Computed values

Zr5CuSn3 (P6_3/mcm) was studied in r2SCAN, where its Bader volume averaged over Zr sites equals 16.7 Å³, its Bader volume averaged over Cu sites equals 18.7 Å³ and its Bader volume averaged over Sn sites equals 29.3 Å³.

CsCm2Br6 (P-31m) was studied in HSE06, where its calculated lowest direct bandgap equals 0.69 eV.

Cs2Sr(SeO3)2 (R-3m) was studied in r2SCAN, where its B/G equals 2.20, its longitudinal speed of sound equals 3.54 km/s, its S-wave velocity V_S equals 1.88 km/s, its Debye-averaged speed of sound equals 2.10 km/s, its Debye temperature (Θ_D) equals 229 K and its amorphous limit of the lattice thermal conductivity equals 0.54 W/m·K.

Rb2Li2SiO4 (P-1) was studied in r2SCAN, where its stiffness matrix element C45 equals -2.7 GPa, its stiffness matrix element C46 equals -0.6 GPa and its stiffness matrix element C56 equals -8.5 GPa.

Gd2SiI2 (P-3m1) was studied in r2SCAN+rVV10, where its m*_DOS (electrons) equals 1.2 m_e, its effective density of states in the conduction band at 300 K equals 3.2e+19 cm^-3, its CB1–CB2 separation within the CBM spin channel equals 0.00 eV, its hole effective mass m_h* equals 1.3 m_e, its m_dh* equals 2.0 m_e and its valence-band effective DOS at 300 K equals 7.1e+19 cm^-3.

Within r2SCAN+U, BaV2O5 (Pmmn) is found to have a B/G of 1.79, a longitudinal speed of sound of 5.14 km/s, a S-wave velocity V_S of 2.91 km/s, a Debye-averaged speed of sound of 3.24 km/s, a Debye temperature (Θ_D) of 395 K and an amorphous limit of the lattice thermal conductivity of 1.0 W/m·K.

CuCdAlS3 (Cm) was studied in r2SCAN, where its B/G equals 2.75, its longitudinal speed of sound equals 5.28 km/s, its S-wave velocity V_S equals 2.61 km/s, its Debye-averaged speed of sound equals 2.93 km/s, its Debye temperature (Θ_D) equals 319 K and its amorphous limit of the lattice thermal conductivity equals 0.78 W/m·K.

RbNaIn2I6 (R3) was studied in r2SCAN+rVV10, where its magnitude of the Na quadrupole coupling constant equals 0.365 MHz and its highest NQR transition frequency for Na equals 0.183 MHz.

Na2Ca3B5O8(SO4)2(OH)2Cl (C2/c) was studied in r2SCAN shifted to the HSE06 gap, where its refractive index at 589 nm at 30° to the c axis equals 1.61, its refractive index n_b at 589 nm equals 1.61 and its n(589 nm) at 27° from the a axis equals 1.63.

Ni6S5 (Cmc21) was studied in r2SCAN, where its minimum nickel–sulfur bond distance d_min equals 2.12 Å.

Within r2SCAN, Sc6Co5Cu (Immm) is found to have a magnetization M of 0.19 μB per atom.

Within r2SCAN, Ca3Cu3(AsO4)4 (C2) is found to have a valence-band effective DOS at 300 K of 5.5e+20 cm^-3, an energy separation to the next valence band of the same spin of 0.01 eV and an energy distance to the opposite-spin VBM of 0.29 eV.